{"compound": "1T-hafnium disulphide", "space_group": "P3̄m1", "system": "interstitial Si (Siᵢ), atoms exchanged with reservoirs of the pure elements", "method": "rev-vdW-DF2 with HSE06 band edges", "remark": "a lower state may be missing; the guest may have taken a host atom's site; not checked against measurements", "defect formation energy at mid-gap [eV]": 0.33, "favored charge state for the Fermi level at the gap center [e]": 2}
{"compound": "isolated slab with 8 metal-atom layers built from bulk ferroelectric Pca21 HfO₂ in the (011) orientation", "system": "in-plane lattice biaxially strained by +1.5%, c is the polar axis, negative face decorated with H⁺ and positive face with OH⁻, each at 1 per 38 Å²", "method": "r²SCAN+rVV10", "remark": "not checked against measurements", "γ_surf (mean of both faces, relative to the equally strained crystal and free H2O at 0 K) [J/m2]": 1.48, "energy relative to the bulk monoclinic (P21/c) phase without strain and free H2O at 0 K [meV per cation]": 505.6, "energy of the equally strained parent crystal relative to the unstrained bulk monoclinic (P21/c) phase [meV per cation]": 63.0, "H₂O adsorption energy per pair of charges placed on the faces, relative to the clean slab (negative if exothermic) [eV]": -2.883}
{"compound": "monoclinic (P21/c) Hf0.5Zr0.5O2 with Ti on 12.5% of the cation sites", "system": "stress-free, one quasi-random Hf14Zr14Ti4O64 cell", "method": "DFT (r2SCAN)", "remark": "not checked against measurements", "energy relative to the polar orthorhombic Pca2_1 phase [meV per formula unit]": -59.0}
{"compound": "HfF₄ (100)", "system": "reaction Hf* + 4 F* + 2 CF3COOH(g) → Hf vacancy + HfF2(CF3COO)2(g) + 2 HF(g) at a top Hf atom (originally bonded to 6 F), 1.52 nm² slab cell", "method": "rev-vdW-DF2//r²SCAN+rVV10", "remark": "r2SCAN+rVV10 missed its lab check on which materials etch", "total reaction energy per atom removed [eV]": 3.20}
{"compound": "EtSH adsorbed on Mo(110), with half a layer of O in threefold hollows (2×1)", "system": "non-dissociative adsorption, θ = 0.89 nm⁻²", "method": "r²SCAN+rVV10", "remark": "at best metastable, as a reacted form is lower in r2SCAN+rVV10", "surface deformation energy [eV]": 0.22, "adsorbate preparation energy [eV]": 0.04, "adsorbate-surface interaction energy E_int at the adsorbed geometry [eV]": -1.49, "non-local van der Waals contribution to the adsorption energy [eV]": -0.41}
{"compound": "methylated amorphous SiO2 (a model of SiOCH), with 2.8 Si-CH3 and 1.4 OH per nm²", "system": "reaction [C4H10O3P]* + Ru(chd)(CO)3 → [C4H10O3P]Ru(chd)(CO)2* + CO (Ru(chd)(CO)3 = tricarbonyl(1,3-cyclohexadiene)ruthenium) at a full inhibitor layer of butylphosphonic acid (bound by BuPO3H2 + OH* → PC4H10O3* + H2O; 0.7 per nm²), 1.45 nm² cell, gas at 10 Pa", "method": "transition-state theory on optB88-vdW//r²SCAN+rVV10", "remark": "not checked against measurements; an unconfirmed saddle; one patch of a glass that a learned potential made; the slab may have a lower form; with estimated vibrations", "Arrhenius activation energy for reaction from the adsorbed state (250 °C) [eV]": 2.37, "log k (base 10, k in s⁻¹) for the surface reaction from the adsorbed state at 250 °C": -11.3, "log10 kr (reverse reaction, kr in s⁻¹) at 250 °C": 3.3, "lg of the reactive collision probability at the surface at 250 °C": -21.9}
{"compound": "MoF₆ precursor or reactant on an unpassivated α-MoO₃(010) surface", "system": "non-dissociative adsorption, θ = 0.77 nm⁻²", "method": "ωB97M-V//r²SCAN+rVV10", "remark": "not checked against measurements", "Ead (negative values indicate attraction to the surface) [eV]": -0.37}
{"compound": "amorphous InGaZnO4", "system": "O atom (neighbours Zn at 1.96 Å (which has 4 O), Zn at 1.97 Å (4 O), In at 2.06 Å (4 O); 2.31 Å from the defect) at interstitial H (charge -1; as H on metal; nearest metals In at 1.8 Å, Zn at 2.0 Å, In at 2.2 Å, In at 2.7 Å and Zn at 2.8 Å)", "method": "LAK ΔSCF on r²SCAN geometries", "remark": "not checked against measurements; a learned potential made the glass; usually not the lowest form at this charge; without the cell's charged background, about 0.2 eV higher per unit of positive charge", "ΔBE(O 1s) relative to the O mean in the defect-free film [eV]": -0.87}
{"compound": "bare Ru(0001)", "system": "RuO4 adsorbed on a full inhibitor layer of 1,2,4-triazole (bound by triazole → C2H3N3*; 3.8 per nm²), 1.57 nm² cell, gas at 10 Pa", "method": "transition-state theory on rev-vdW-DF2//r²SCAN+rVV10", "remark": "not checked against measurements; with estimated vibrations", "log10 of the equilibrium site occupancy (fraction of sites) by the intact molecule at 250 °C, neglecting reactions": 0.0}
{"compound": "C", "space_group": "Fd-3m", "system": "coherent twin boundary on (111), under 2% tensile biaxial strain in the plane, repeated every 35 Å", "method": "TASK on r²SCAN geometries", "remark": "not checked against measurements; a shift away from the gap comes only from the repetition", "computed bandgap narrowing [eV]": -0.028, "ΔE_VBM (E_VBM minus that of the perfect crystal) [eV]": 0.016, "E_CBM − E_CBM(perfect crystal) [eV]": 0.044}
{"compound": "3C-carborundum", "system": "W-on-C substitution (WC), q = +4, W relaxed into a vacancy–W_i-like complex, phonon–electron scattering omitted, n_def = 1 × 10^20 cm^-3", "method": "r²SCAN + T-matrix and Boltzmann transport", "remark": "this method missed its lab check on dopants that give free carriers; the defect's scattering is probably a little low", "mean defect-induced phonon scattering rate at 2 THz [ns⁻¹]": 8.7, "mean defect-induced phonon scattering rate at 3 THz [ns⁻¹]": 350, "mean defect-induced phonon scattering rate at 4 THz [ns⁻¹]": 600, "mean defect-induced phonon scattering rate at 6 THz [ns⁻¹]": 360, "mean defect-induced phonon scattering rate at 8 THz [ns⁻¹]": 240, "mean defect-induced phonon scattering rate at 12 THz [ns⁻¹]": 240}
{"compound": "CH2CCC adsorbed on Co/Si-terminated CoSi(100)", "method": "rev-vdW-DF2", "remark": "this method missed its lab check", "formation energy with CH₄(g) and H₂(g) as reference states [eV]": 5.68}
{"compound": "gas-phase reaction Rh(EtCp)(cod) → Rh(EtCp) + cod", "system": "cod: 1,5-cyclooctadiene", "method": "a collision-limit estimate on ωB97M-V//PBE0-D3(BJ)", "remark": "not checked against measurements; unsure, as CCSD(T) disagrees", "upper bound on log10(k∞/s⁻¹) at 200 °C": -15.5, "upper bound on log10(k∞/s⁻¹) at 300 °C": -9.0, "upper bound on log10(k∞/s⁻¹) at 400 °C": -4.4}
{"compound": "InP (indium(III) phosphide)", "system": "Mo-on-In substitution (MoIn), defect conc. 1E20/cm3, q = +1, 2 unpaired e⁻, excl. free-carrier scattering", "method": "PBEsol (partly with r²SCAN force constants) + T-matrix and Boltzmann transport", "remark": "the same calculation in r2SCAN missed its lab check on dopants that give free carriers; the defect's scattering is probably a little low; leaves out scattering by the defect's spin or reorientation", "lattice thermal conductivity κL at room temperature including only the force-constant perturbation of the defect [W/m·K]": 28.2}
{"compound": "bond scission in a free SiH(NCO) molecule to form SiH and NCO", "method": "PBE0-D3(BJ)//ωB97X-D3(BJ)", "remark": "not checked against measurements", "BDE at 0 K [eV]": 4.66}
{"compound": "the reaction Hf(NH)Br* → Hf(NH)* + Br* on Hf/N-terminated HfN(100)", "method": "RPBE//rev-vdW-DF2", "remark": "this method puts whole depositions too far uphill; the program warned about an electronic state", "energy change of the surface reaction, each species adsorbed on its own [eV]": 0.70}